formula; symmetry; case; functional; remark; result; measured
(11-20) ordered InP0.5Sb0.5 surface; R3m, no. 160; thickness t = 4.4 Å; PBEsol; -; IP 5.1 eV; -
(0 1 0) cobalt monoboride surface; Pnma, no. 62; thickness t = 7.6 Å; PBEsol; -; "nearest-neighbor distance averaged over all atoms 1.932 Å; distance between the top and bottom atomic planes of the slab 6.011 Å; minimum nearest-neighbour distance 1.803 Å"; -
(0001) hcp elemental silver surface; P6_3/mmc, no. 194; thickness t = 12.0 Å; SCC-DFTB (tight binding); -; γ_surf 1.1 J m⁻²; Ag (Fm-3m): mean surface energy = 1.14 J/m² (crystal-vapor)
NbTaC; P3m1, no. 156; neutral carbon vacancy, 27-atom supercell; PBEsol; -; "mean radial displacement of the defect's first coordination shell (positive outward) 0.045 Å; maximum atomic displacement in the host lattice 0.048 Å"; -
NbTiSi4; Amm2, no. 38; -; LDA; doubtful: it includes the strain energy of another functional's geometry; ΔHf -0.6 eV/atom; -
BiSbSe2I2; P21/m; sheet, 1 layer; PBE+D3(BJ); -; electron affinity (EA) 4.5 eV; -
Ge2SnSiO8; P1, no. 1; neutral oxygen vacancy (site 7 of 8), 36-atom cell, chemical potentials of the pure elements; MACE-MPA-0 (machine-learned potential); -; ΔEf 3.9 eV; -
(11-20) AgLiF2 surface; P6_3/mmc, no. 194; thickness t = 7.3 Å; HSE06@PBE; -; electron affinity (EA) 4.2 eV; -